Simulation summary

α-quartz SiO2(10-10) with 7.6 vicinal silanols per nm², after adsorbing 6.1 HF per nm², removal of one surface atom as SiF4(g), 1.31 nm² cell
functional: RPBE//r2SCAN+rVV10
remark: not checked against measurements; an upper bound
removal energy (at the easiest site found, with any ligands taken from the surface): 1.37 eV

wurtzite-structure ZnO with 8.33% of its cation sites occupied by Ca, (0001) film with εxx = εyy = +3% in the film plane, one Zn44Ca4O48 SQS supercell, all dipoles reversed together via the layered hexagonal structure
functional: DFT (PBEsol)
remark: not checked against measurements
switching barrier: 100.5 meV per formula unit
energy of the reversed state relative to the start, with the dopants left in place: 0.0 meV per formula unit
spontaneous polarization (half the charge switched along c): 67.8 μC/cm²

aluminum arsenide, Ni-on-Al substitution (Ni_Al), neutral charge state, spin magnetic moment 3 μB
functional: PBEsol (partly with r2SCAN force constants) + T-matrix and Boltzmann transport
remark: the same calculation in r2SCAN missed its lab check; leaves out scattering by the defect's spin or reorientation
lattice thermal conductivity at 300 K (1e17 defects/cm³): 70.5 W/(m K)
lattice thermal conductivity at 300 K (1e18 defects/cm³): 70.1 W/(m K)
lattice thermal conductivity at 300 K (1e19 defects/cm³): 66.1 W/(m K)
lattice thermal conductivity at 300 K (1e20 defects/cm³): 46.6 W/(m K)
lattice thermal conductivity at 300 K (1e21 defects/cm³): 20.0 W/(m K)

a-GaZnO (Ga:Zn = 1:1), Ga atom (bonded to 5 O; to 4 O without the defect; 3.96 Å from the defect) at an O vacancy (charge 0; the missing O was bonded to 2 Ga and 1 Zn; nearest metals Ga at 1.5 Å, Ga at 1.7 Å, Zn at 2.5 Å, Ga at 3.5 Å and Ga at 3.8 Å)
functional: HSE06 on r2SCAN geometries
remark: such values missed their lab check; a learned potential made the glass
quadrupole coupling C_Q of ⁷¹Ga: 23.3 MHz

ZnTe (F-43m) with Li on 6.25% of the Zn sites (1.1×10²¹ cm⁻³), periodic array of neutral dopants, at the undoped r2SCAN+rVV10 lattice, no spin-orbit coupling
functional: TASK on r2SCAN geometries
remark: not checked against measurements
dopant scattering potential for holes (rms matrix element times cell volume, between states 0.73 Å⁻¹ apart and 0.23 eV from the band edge): 37 eV Å³

Si(111) surface with each outermost Si atom capped by one F atom, Al atom (in C2H6AlCl; bonded to 2 C and Cl, and to F of the surface) of reacted AlMe2Cl (turned into C2H6AlClF (with F from the slab, on Si)), θ = 0.87 nm⁻²
functional: r2SCAN ΔSCF on r2SCAN+rVV10 geometries
remark: not checked against measurements; an idealized termination; other products may be lower
core-level Al 2p3/2 binding-energy shift (relative to Al bonded to 2 C and Cl in gaseous AlMe2Cl): -0.84 eV
initial-state part of the Al 2p3/2 shift (relative to Al bonded to 2 C and Cl in gaseous AlMe2Cl): 0.40 eV
final-state (screening) part of the Al 2p3/2 shift (relative to Al bonded to 2 C and Cl in gaseous AlMe2Cl): -1.24 eV

Mo2C (Pbcn), dissolved Zr, rich limits set by the pure elements or spontaneous vacancies, ignoring other compounds
functional: DFT (r2SCAN)
remark: this method missed its lab check
equilibrium activation energy of diffusion by Mo vacancies, from its most stable site (Mo-rich): 5.07 eV
equilibrium activation energy of diffusion by Mo vacancies, from its most stable site (C-rich): 4.81 eV

defect-free Hf-O bonding site near the interface of an a-HfO2 film on a-SiO2 (model 2), 0.9 Å into the amorphous HfO2 from interface 1, total charge 0, reaction: among the atoms of Hf-O + H2, a step that breaks Hf-O and H-H and forms Hf-O, Hf-H, Hf-O and O-H
functional: r2SCAN+rVV10
remark: one path at one site in one model; may include a change elsewhere in the stack; not checked against measurements
energy of the initial state relative to the neutral site alone and H2 in the gas: 1.14 eV

gas-phase ion-pair formation e⁻ + SnCl2(NHMe2) → SnCl2⁻ + HNMe2⁺ + e⁻
functional: CCSD(T)//ωB97X-D3(BJ)
remark: not checked against measurements
thermochemical threshold energy at 0 K: 7.92 eV

ZrO2:Zn (Pca2₁, 3.12% cation-site substitution, 1.56% of O sites vacant for charge balance), (001) thin film, in-plane biaxial strain -2%, one Zr31ZnO63 quasirandom supercell, homogeneous ferroelectric switching along the Pbcm path in which O²⁻ penetrates the cation planes
functional: r2SCAN+rVV10
volume per cation site (at the transition state): 32.67 Å³
calculated band gap (at the transition state): 3.78 eV

indium phosphide, Ta-on-In substitution (Ta_In), spin magnetic moments of 0 and 1 μB in charge states +2 and +1, respectively
functional: DD-r2SCAN
remark: such values missed their lab check
vertical emission energy if radiative (electron capture at charge +2): 0.76 eV
vertical photoionization energy (electron release from charge +1): 1.05 eV
vertical emission energy if radiative (hole capture at charge +1): 0.43 eV
vertical photoionization energy (hole release from charge +2): 0.72 eV

bixbyite In2O3 (Ia-3), Mo on In's site next to interstitial O, charge +1, C1 symmetry, local vibrational mode: the 4th highest of 6, mostly of atoms other than the defect's O
functional: DFT (r2SCAN)
remark: its lab check passed, but had no case like this
isotope shift of the harmonic wavenumber (¹⁸O in place of ¹⁶O at the defect's O): -3.0 cm-1